Ta3Hg2N (P4132)
functional: r²SCAN
theoretical density: 16.93 g/cc
energy relative to competing phases: 286 meV/atom
energy of cohesion: 5.16 eV/atom
DOS(E_F): 0.17 per eV per atom